* amorphous phase of InGaZnO4 (270 K/ps quench), In atom (bonded to 5 O; 3.80 Å from the defect) at an O vacancy holding one H (charge -1; as H on metal; the missing O was bonded to 1 In, 1 Ga and 2 Zn; nearest metals Ga at 1.9 Å, In at 2.2 Å, Zn at 2.2 Å, Zn at 2.7 Å and Zn at 3.6 Å): HSE06 on r2SCAN geometries (remark: such values missed their lab check, which had only other elements; a learned potential made the glass; it may ionize in a larger cell; metals trap two of the electrons, and in HSE06 such forms are almost never as stable as charge +1) quadrupole coupling C_Q of ¹¹⁵In 176 MHz
* 4H-SiC, W_Si, 4H polytype, charge -1, spin 3/2, on the hexagonal site of Si, about C3v symmetry, nucleus: C with 4 Si at 1.88 to 1.90 Å, 3.6 Å from the atom with the most spin, mean of 3 alike: HSE06 isotropic ¹³C hyperfine coupling a 5.48 MHz, axial ¹³C hyperfine coupling b (A∥ = a + 2b) 0.33 MHz, net spin on the atom (in its Voronoi cell) 0.005 electrons, net s spin on the atom (in its PAW sphere) 0.002 electrons
* dissociation of adsorbed CH3CH(CH3)NCH into adsorbed CH3CH(CH3)NC and H on Ni(111): harmonic transition-state theory on RPBE//rev-vdW-DF2 log10 of the forward rate constant in s⁻¹ (200 °C) 8.1, log10 of the forward rate constant in s⁻¹ (300 °C) 9.1, log10 of the forward rate constant in s⁻¹ (400 °C) 9.8, log10 of the backward rate constant in s⁻¹ (300 °C, per site at unit coverages) 3.4
* bare wurtzite ZnO(10-10), Cl atom (in Cl3Hf; bonded to Hf) of the adsorbed product of the step HfCl4 → HfCl3* + Cl*, coverage 0.75 per nm²: r2SCAN ΔSCF on r2SCAN+rVV10 geometries (remark: not checked against measurements; the product may have lower forms) core-level Cl 2p3/2 binding-energy shift (relative to Cl bonded to Hf in gaseous HfCl4) -1.34 eV, initial-state part of the Cl 2p3/2 shift (relative to Cl bonded to Hf in gaseous HfCl4) -0.08 eV, final-state (screening) part of the Cl 2p3/2 shift (relative to Cl bonded to Hf in gaseous HfCl4) -1.26 eV
* amorphous Al2O3 with 7.2 OH per 100 Å² of surface, reaction O-H* + MoCl5 → O-MoCl4* + HCl at a full inhibitor layer of butyltrihydroxysilane (bound by Si(nBu)(OH)3 + OH* → SiC4H11O3* + H2O; 3.6 per nm²), less one molecule per cell,, 1.11 nm² supercell, gas pressure 10 Pa: transition-state theory on rev-vdW-DF2//r2SCAN+rVV10 (remark: not checked against measurements; a product has no bond to the surface, and might desorb; an unconfirmed saddle; one patch of a glass that a learned potential made; the reference layer relaxed to a lower form; the separated products may be too high; the slab has a lower form; with estimated vibrations) log10 of the net rate per site in s⁻¹, ignoring competing reactions (250 °C) 4.1, log10 of the net rate per site in s⁻¹, ignoring competing reactions (400 °C) 4.1, log10 of the net rate per site in s⁻¹, ignoring competing reactions (550 °C) 4.0
* gas-phase reaction AlH3(NMe3) → AlH(NMe3) + H2: transition-state theory on PBE0-D3(BJ) (remark: not checked against measurements) log10 of the high-pressure rate constant in s⁻¹ (200 °C) -14.4, log10 of the high-pressure rate constant in s⁻¹ (300 °C) -9.5, log10 of the high-pressure rate constant in s⁻¹ (400 °C) -6.0
* amorphous ternary oxide containing indium and gallium in a mole ratio of 1 to 5, In atom (neighbours O at 2.09, 2.12, 2.17, 2.22, 2.24 and 2.32 Å; nearest metal Ga at 3.21 Å; 3.74 Å from the defect) at an O vacancy holding one H (charge 0; as H on metal; the missing O was bonded to 1 In and 2 Ga; nearest metals In at 1.9 Å, Ga at 2.0 Å, Ga at 2.3 Å, Ga at 3.2 Å and Ga at 3.6 Å): HSE06 on r2SCAN geometries (remark: a learned potential made the glass; this form is never the stable one in HSE06) net s spin on the atom (in its PAW sphere) -0.001 electrons, net p spin on the atom (in its PAW sphere) -0.001 electrons, net d spin on the atom (in its PAW sphere) 0.000 electrons
* gaseous TaF3(SMe), name: trifluoro(methanethiolato)tantalum: ωB97M-V//ωB97X-D3(BJ) (remark: not checked against measurements) adiabatic electron affinity 1.59 eV
* amorphous In-Ga oxide (In:Ga = 3:1), In atom (bonded to 6 O at 2.03 to 2.59 Å), defect-free, quenched sample 3: HSE06 on r2SCAN geometries (remark: such values missed their lab check, which had only other elements; a learned potential made the glass) quadrupole coupling C_Q of ¹¹⁵In -364 MHz
* gaseous Rh(Me-amd)(cod)⁻, doublet, anion of: (1,5-cyclooctadiene)(N,N'-dimethylacetamidinato)rhodium: ωB97X-D3(BJ) (remark: the ion is at best metastable) largest N-Rh-cod angle 151 degrees
* Sn-doped tetragonal ZrO2 (P42/nmc) with 3.12% of the cation sites substituted, stress-free, Zr31SnO64 SQS supercell, one configuration: LDA (remark: the same calculation in r2SCAN+rVV10 missed its lab check) energy relative to the polar Pca21 phase 9.6 meV per formula unit
* CuAl2 (I4/mcm), Ar trapped at a vacancy of Cu: r2SCAN+rVV10 on rescaled r2SCAN geometries (remark: not checked against measurements; the small cell strains the interstitial, raising its energy) log10 of the vacancies per host atom needed to trap half of the Ar (100 °C) -24.8, log10 of the vacancies per host atom needed to trap half of the Ar (400 °C) -14.3, log10 of the vacancies per host atom needed to trap half of the Ar (800 °C) -9.4
* CH3CH2C/Ir(111) adsorption system: rev-vdW-DF2 shortest bond from adsorbate C to surface Ir 2.03 Å, longest C-C bond length within the adsorbate 1.53 Å, C-H bond length within the adsorbate 1.10 Å
* hydroxylated m-HfO2(-111) (2.3 terminal OH and 2.3 μ-OH per nm²), band of the bend of OH bonded to Hf (one mode per cell) at the reacting site before the step O-H* + HfCl4 → O-HfCl3* + HCl, slab model with a cell area of 1.3 nm²: r2SCAN+rVV10 (remark: such values missed their lab check in r2SCAN+rVV10) harmonic wavenumber 692 cm-1
* Cu at the coincidence interface of Rh(111) with bcc Ta(110), area per solute 0.75 nm², surface cell ratio 6:5, relative rotation 19.5°, residual Ta strain -0.4% / -2.4%: r2SCAN (remark: this method missed its lab check; an idealized interface, with no sites tried inside the Ta; the host has moments that may be an artifact; the conductor would break within itself first) Rice-Wang change in the work of separation per solute atom (negative if embrittling) (solute on the Rh fracture surface) -0.19 eV, change in the work of separation per area (solute on the Rh fracture surface) -0.04 J/m²
* one W atom on free-standing monolayer 1H-MoS2 with a 21.8° tilt boundary of pentagons and heptagons, with S-S bonds, where it lands, in a periodic sheet of 120 atoms: HSE06+rVV10 on r2SCAN+rVV10 geometries (remark: the cell has a second, opposite boundary; the spin state depends on the k-mesh) highest filled level relative to the vacuum (on the atom's side) -5.81 eV, lowest empty level relative to the vacuum (on the atom's side) -5.39 eV
* tetragonal P42/nmc HfO2 co-doped with Gd on 6.25% of cation sites and F on 3.12% of anion sites, stress-free, Hf30Gd2O62F2 SQS supercell, one configuration: r2SCAN+rVV10 (remark: the tetragonal cell is distorted, and is tetragonal only on average) volume per cation site 33.60 Å³
* gas-phase reaction BiH2(vinyl) → BiH + C2H4: PBE0-D3(BJ) (remark: not checked against measurements; spin-orbit coupling is treated only roughly) reaction enthalpy at 298 K -17.6 kJ/mol, reaction entropy at 298 K and 1 bar 118 J/(mol K)
* CH3C(CH3)NH on the Si-terminated (110) surface of Mo3Si: r2SCAN+rVV10//rev-vdW-DF2 (remark: the same calculation in rev-vdW-DF2 missed its lab check on binding energies) harmonic free energy of adsorption at 10 Pa (200 °C) 0.01 eV, harmonic free energy of adsorption at 10 Pa (300 °C) 0.30 eV, harmonic free energy of adsorption at 10 Pa (400 °C) 0.59 eV
* bond scission of adsorbed CCHCHCHC that gives CHCHC* and CHC* on the Al-terminated (110) surface of Al3Ta: harmonic transition-state theory on rev-vdW-DF2 (remark: this method missed its lab check on barriers) log10 of the forward rate constant in s⁻¹ (200 °C) -2.3, log10 of the forward rate constant in s⁻¹ (300 °C) 0.4, log10 of the forward rate constant in s⁻¹ (400 °C) 2.3, log10 of the backward rate constant in s⁻¹ (300 °C, per site at unit coverages) 3.6
* CH3CO(a) → CH3(a) + CO(a) on the ruthenium (10-11) surface: optB88-vdW//rev-vdW-DF2 (remark: the same calculation in rev-vdW-DF2 missed its lab check) activation barrier from the adsorbed reactant 1.09 eV
* a-ZrO2/a-Al2O3 stack, O atom (bonded to 4 Zr at 2.02 to 2.82 Å; 5.7 Å into the amorphous ZrO2 from the interface) in a stack: HSE06 ΔSCF (remark: atoms' shifts narrowly missed their lab check; one small model of the interface) core-level O 1s binding-energy shift (relative to the mean line inside the amorphous ZrO2) -0.25 eV
* the gas-phase dissociation CF2ICF2I → CF2I + CF2I, parent molecule: tetrafluoro-1,2-diiodoethane: B2GP-PLYP-D3(BJ)//ωB97X-D3(BJ) (remark: not checked against measurements) bond dissociation energy at 0 K 3.56 eV
* gaseous Co(C2H4)2, name: bis(ethylene)cobalt: PBE0-D3(BJ)//ωB97X-D3(BJ) (remark: not checked against measurements; the double hybrid and the other functionals disagree) vertical ionization energy 6.10 eV, adiabatic ionization energy 5.93 eV
* the gas-phase reaction Se(NHMe)2 → SeH(NHMe) + HN=CH2: ωB97M-V//PBE0-D3(BJ) (remark: not checked against measurements) activation enthalpy at 298 K (one step) 219.8 kJ/mol, Gibbs energy of activation at 298 K and 1 bar (one step) 219 kJ/mol, Gibbs energy of activation at 500 K and 1 bar (one step) 219 kJ/mol, Gibbs energy of activation at 700 K and 1 bar (one step) 218 kJ/mol
* XeF2 on an unpassivated Si0.5Ge0.5(100) film surface, buckled dimers, primitive (2×2) reconstruction, coverage 0.82 per nm², reacted: split into Xe (unbound) and 2 × F (on Si), 2 Xe-F bonds opened: rev-vdW-DF2//r2SCAN+rVV10 (remark: the same calculation in r2SCAN+rVV10 missed its lab check; one random arrangement of the alloy) reactive adsorption energy from the gas (negative if exothermic) -7.36 eV
* paratellurite (TeO2), Cr_Te: HSE06 (remark: less sure for a partly filled d or f shell; the host's gap may be too narrow; this method missed its lab check) transition level above valence band (-1/-2) 2.86 eV, transition level below conduction band (-1/-2) 1.34 eV
* amorphous SiO2 with 4.1 OH per 100 Å² of surface, reaction SiMe3(NHSiMe3) → hmds* + H* (by N-H scission, opening one of the surface's Si-O bonds; SiMe3(NHSiMe3) = hexamethyldisilazane), 1.45 nm² supercell, gas pressure 10 Pa: transition-state theory on rev-vdW-DF2//r2SCAN+rVV10 (remark: this method missed its lab check on sticking probabilities; one patch of a glass that a learned potential made; the adsorbed and transition states count from slightly different forms of the surface; the product can fall back, so it assumes a further step that takes 1 s; the slab has a lower form; with estimated vibrations) log10 of the net rate per site in s⁻¹, ignoring competing reactions (150 °C) -11.4, log10 of the net rate per site in s⁻¹, ignoring competing reactions (250 °C) -12.3, log10 of the net rate per site in s⁻¹, ignoring competing reactions (350 °C) -13.0, log10 of the net rate per site in s⁻¹, ignoring competing reactions (450 °C) -13.5
* gaseous GeEtCl2⁻, singlet, anion of: dichloro(ethyl)germanium: ωB97X-D3(BJ) zero-point energy 1.828 eV
* surface reaction CH3CH(CH3)NC(CH3)NC(CH2)CH3(ads) + O(ads) → CH3CH(CH2)NC(CH3)NC(CH2)CH3(ads) + OH(ads) on Cu(111): rev-vdW-DF2 C-H distance in the transition state (breaking bond) 1.46 Å, H-O distance in the transition state (forming bond) 1.20 Å, magnitude of the transition state's imaginary frequency (rigid slab) 1385 cm-1, net Bader charge on the adsorbate in the transition state -1.39 e, zero-point correction to the forward barrier -0.17 eV
* an isolated pair of neutral He and Ta atoms, lowest electronic state found, relative to the separate atoms: scalar-relativistic ωB97M-V (remark: not checked against measurements; lacks spin-orbit coupling, which matters here) interaction energy (2 Å apart) 0.501 eV, interaction energy (2.2 Å apart) 0.358 eV, interaction energy (2.4 Å apart) 0.253 eV, interaction energy (2.6 Å apart) 0.170 eV, interaction energy (2.8 Å apart) 0.108 eV, interaction energy (3 Å apart) 0.065 eV
* Al5Mo (R-3c), interstitial O: RPBE (remark: not checked against measurements) formation energy relative to that of O's most stable site (extreme Al-rich limit, where a native defect costs no energy) 0.00 eV, formation energy relative to that of O's most stable site (extreme Mo-rich limit, where a native defect costs no energy) 0.00 eV, formation energy relative to that of O's most stable site (chemical potentials midway between their two extremes) 0.00 eV